HSE06 ΔSCF run on Si(001)–SiO₂ interface, Si atom (bonded to 1 F at 1.59 Å, 1 O at 1.62 Å and 2 Si at 2.32 to 2.33 Å; bonded to the added F; 1.3 Å into the Si from the interface) at a Si dangling bond (backed by two Si and one O) with added F (charge 0; 0.7 Å into the Si from the interface) in a stack (remark: atoms' shifts narrowly missed their lab check; one small model of the interface; the frozen core made Si's shifts 12% too large in test molecules) finished: EB(Si 2p, with defect) − EB(Si 2p, same atom without defect) = 0.85 eV
ωB97M-V/SMD//B3LYP-D4 run on rupture of the Si–N linkage of Si(OH)F₂–NHSiH₃ (a molecular model of silicon nitride) by HF and H₃O⁺ acting together in water, microsolvated by 3 additional H2O, c(preassociated etchant) = 1 mol/L, associative path (remark: this method missed its lab check; ωB97M-V's Si-N barriers are far below those from measured etch rates) finished: Gibbs free energy of activation ΔG‡ at 25 °C for the greatest climb from the reactants or any previously reached minimum = 47.1 kJ mol⁻¹, log₁₀(k_TST/s⁻¹) per bond (25 °C, [preassociated etchant] = 1 M) = 4.5
r²SCAN+rVV10 run on amorphous SiO₂ surface bearing 4.1 OH per square nanometre, etch step (*O)3SiF + HF(g) → (*O)2SiF2 + *OH (HF breaking the Si-O back bond), one Si at the site coordinated before the step to F at 1.59 Å and O at 1.60, 1.63 and 1.63 Å, 1.45 nm² simulation cell (remark: one patch of a glass that a learned potential made; one site of one small amorphous model; the reference surface relaxed to a lower form; the surface is metastable, as it has a lower form) finished: bond length of the newly formed Si–F bond in the product state = 1.58 Å, bond length of the newly formed O–H bond in the product state = 0.96 Å
RPBE//rev-vdW-DF2 run on Cu(CH₃C(O)CHC(CH₂)O) moiety bound to the (111) face of elemental copper (remark: the same calculation in rev-vdW-DF2 missed its lab check) finished: formation energy referenced to solid Cu and gas-phase CH₄, H₂O and H₂ = 8.21 eV